Calculated properties

SnGe (P21, monoclinic), neutral Sn-site vacancy (site 2 of 3), 24-site supercell, μ_Sn at the Sn-rich limit; PET-OMat-S (machine-learned potential); formation energy 1.45 eV
Zn4Ag (I4/mmm, tetragonal); PBEsol; lowest zone-center optical phonon frequency (negative if imaginary) 61.76 cm⁻¹
NiCoFe2 (110) surface (Pmmm, orthorhombic), 8.1 Å thick layer; EAM (force field); surface energy per unit area 1.59 J m⁻²
Ge4Zn2O4BrCl3 (P1); rev-vdW-DF2; cell volume per atom 18.0 A^3/atom
Al2GaB2N5 (Imm2, orthorhombic), Zn-for-Ga substitution, site fraction 1/5; LDA (remark: doubtful: the moment doesn't fit the electron count, so bands are partly filled on this k-mesh); total spin magnetic moment of the cell 0.778 Bohr magnetons; maximum spin magnetic moment on a single atom 0.096 Bohr magnetons
CuYCaTe3 (Cmcm, orthorhombic); HSE06; theoretical largest energy gap near the Fermi level 1.187 eV; theoretical energy gap between occupied and unoccupied states 1.187 eV
Sr5O4 (100) surface (I4/m, tetragonal), 8.2 Å thick layer; HISS+SOC; ionization energy 1.43 eV
Co9WNbTi (Amm2, orthorhombic), Ir-for-Co substitution (next to 8 Co, 2 Nb and 2 W), site fraction 1/18; MS1; density of electronic states g(E) within roughly 0.4 eV on either side of the Fermi level 0.609 states/eV per atom
Pt5Zn (P4/mmm); r2SCAN; lattice parameter along the a axis 2.766 angstrom; cell parameter along the c axis 11.70 angstrom
ZrSn2S4Se2 (C2/m), sheet, 2 layers; rVV10; cleaving energy 0.37 J m⁻²
Al5PSbAs3 (Cm, monoclinic); PBEsol; Vickers hardness (empirical model) 5.724 GPa; polycrystalline longitudinal elastic wave velocity vl 5.777 km/s; transverse elastic wave velocity in the polycrystal 3.239 km/s; Debye temperature derived from elastic moduli 374.4 K
SrCaAg (I4mm); PBEsol; density of electronic states g(E) within roughly 0.2 eV on either side of the Fermi level 0.863 states/eV per atom; Fermi velocity averaged over the Fermi surface 4.143 10⁵ m/s